{"compound": "CaTeSe2", "space_group": "P4/mmm", "method": "r2SCAN+rVV10", "electrons per atom (filled shells, Te 5s)": 1.9, "band centre from the Fermi level (filled shells, Te 5s) [eV]": -11.60, "electrons per atom (filled shells, Te 5p)": 3.8, "band centre from the Fermi level (filled shells, Te 5p) [eV]": -3.53, "electrons per atom (filled shells, Se 4p)": 4.8, "band centre from the Fermi level (filled shells, Se 4p) [eV]": -3.51}
{"compound": "cubic InCu2Tm", "space_group": "Fm-3m, No. 225", "method": "r2SCAN meta-GGA", "states at the Fermi level [per eV per atom]": 0.32}
{"compound": "CuBF4", "space_group": "P21/c", "method": "r2SCAN meta-GGA", "mean Bader charge (Cu) [e]": 0.82, "mean Bader charge (B) [e]": 2.52, "mean Bader charge (F) [e]": -0.83}
{"compound": "monoclinic C13H10Br2N2O", "space_group": "C2/c, No. 15", "method": "r2SCAN+rVV10", "distance to the next valence band [eV]": 0.00}
{"compound": "CeMoN3", "space_group": "Pnma", "method": "r2SCAN meta-GGA", "permittivity at 633 nm (ε1)": 8.2, "permittivity at 633 nm (ε2)": 16}
{"compound": "monoclinic Sb2S3", "space_group": "P21/c, No. 14", "method": "r2SCAN+rVV10", "elastic constant (C46) [GPa]": 0.7}
{"compound": "triclinic C15H11NO4", "space_group": "P-1, No. 2", "method": "r2SCAN+rVV10", "elastic constant (C44) [GPa]": 8.8, "elastic constant (C55) [GPa]": 5.1, "elastic constant (C66) [GPa]": 7.6, "elastic constant (C14) [GPa]": -0.5, "elastic constant (C15) [GPa]": 0.4, "elastic constant (C16) [GPa]": -2.5}
{"compound": "C16H12FeN8", "space_group": "C2/c", "method": "r2SCAN+SOC", "r2SCAN gap with the coupling [eV]": 2.10}
{"compound": "monoclinic Sn3InSr3", "space_group": "C2/m, No. 12", "method": "r2SCAN meta-GGA", "electrons per atom (filled shells, In 5s)": 1.3, "band centre from the Fermi level (filled shells, In 5s) [eV]": -6.00, "electrons per atom (filled shells, In 5p)": 2.3, "band centre from the Fermi level (filled shells, In 5p) [eV]": -3.20, "electrons per atom (filled shells, Sn 5s)": 1.6, "band centre from the Fermi level (filled shells, Sn 5s) [eV]": -7.35}
{"compound": "tetragonal BiSn2Ca5", "space_group": "I4/mcm, No. 140", "method": "r2SCAN meta-GGA", "bulk modulus [GPa]": 36}
{"compound": "tetragonal NbGaSr2O6", "space_group": "I4/m, No. 87", "method": "r2SCAN shifted to the HSE06 gap", "refractive index at long wavelengths": 2.05, "electronic permittivity": 4.21, "refractive index at 589 nm": 2.10, "birefringence at long wavelengths": 0.006, "birefringence at 589 nm": 0.006, "Abbe number": 32}
{"compound": "cubic GaCu6Sc12", "space_group": "Im-3, No. 204", "method": "r2SCAN meta-GGA", "mean Bader basin volume (Sc) [Å³]": 14.6, "mean Bader basin volume (Cu) [Å³]": 25.2, "mean Bader basin volume (Ga) [Å³]": 38.7}
{"compound": "orthorhombic K3Al2As3O12", "space_group": "Pna21, No. 33", "method": "r2SCAN meta-GGA", "nearest neighbours (As–O) [Å]": 1.64, "nearest neighbours (Al–O) [Å]": 1.74, "nearest neighbours (K–O) [Å]": 2.60}
{"compound": "HfZnGa", "space_group": "C2/m", "method": "r2SCAN meta-GGA", "field gradient Vzz (Hf) [×10²¹ V/m²]": -18.0, "field gradient's asymmetry (Hf)": 0.09, "quadrupole coupling size (Hf) [MHz]": 1468, "highest NQR line (Hf) [MHz]": 314, "field gradient Vzz (Zn) [×10²¹ V/m²]": 2.65, "field gradient's asymmetry (Zn)": 0.54}
{"compound": "rhombohedral InCs2SbI6", "space_group": "R-3, No. 148", "method": "r2SCAN+rVV10", "field gradient Vzz (Cs) [×10²¹ V/m²]": 0.77, "field gradient's asymmetry (Cs)": 0.00, "quadrupole coupling size (Cs) [MHz]": 0.064, "highest NQR line (Cs) [MHz]": 0.014, "field gradient Vzz (In) [×10²¹ V/m²]": 0.48, "field gradient's asymmetry (In)": 0.00}
{"compound": "orthorhombic TlAsO4", "space_group": "Cmcm, No. 63", "method": "r2SCAN meta-GGA", "electron mass (along b) [m_e]": 0.27, "electron mass (along a) [m_e]": 0.28, "electron mass (along c) [m_e]": 0.32}
{"compound": "tetragonal Sn2O5S", "space_group": "P-421c, No. 114", "method": "r2SCAN meta-GGA", "mean Bader basin volume (Sn) [Å³]": 25.3, "mean Bader basin volume (S) [Å³]": 3.5, "mean Bader basin volume (O) [Å³]": 15.5}
{"compound": "FrAuBr4", "space_group": "P21/c", "method": "r2SCAN+rVV10", "mean Bader basin volume (Fr) [Å³]": 41.8, "mean Bader basin volume (Au) [Å³]": 24.3, "mean Bader basin volume (Br) [Å³]": 37.3}
{"compound": "tetragonal Ga2WNb2", "space_group": "P4/mbm, No. 127", "method": "r2SCAN meta-GGA", "field gradient Vzz (Nb) [×10²¹ V/m²]": -1.85, "field gradient's asymmetry (Nb)": 0.08, "quadrupole coupling size (Nb) [MHz]": 14.3, "highest NQR line (Nb) [MHz]": 2.39, "field gradient Vzz (W) [×10²¹ V/m²]": 8.77, "field gradient's asymmetry (W)": 0.00}
{"compound": "Fe2MoO4", "space_group": "C2/m", "method": "r2SCAN+U", "bulk over shear modulus": 3.20, "longitudinal sound speed [km/s]": 6.78, "transverse sound speed [km/s]": 3.18, "mean sound speed [km/s]": 3.58, "Debye temperature [K]": 473, "minimum lattice thermal conductivity [W/(m K)]": 1.4}
{"compound": "trigonal W3CsBr3Cl4", "space_group": "P-31c, No. 163", "method": "r2SCAN+U+rVV10", "hole mass (in the ab plane) [m_e]": 19, "hole mass (along c) [m_e]": 4.8}
{"compound": "tetragonal Pt2CoTi", "space_group": "I4/mmm, No. 139", "method": "r2SCAN meta-GGA", "mean Bader basin volume (Ti) [Å³]": 8.8, "mean Bader basin volume (Co) [Å³]": 11.2, "mean Bader basin volume (Pt) [Å³]": 18.3}
{"compound": "tetragonal TcTl2Br5Cl", "space_group": "I4mm, No. 107", "method": "r2SCAN+rVV10", "formation energy [eV per atom]": -0.9}
{"compound": "orthorhombic Zn3Pt2Ba3", "space_group": "Cmcm, No. 63", "method": "r2SCAN meta-GGA", "volume [Å³ per atom]": 28}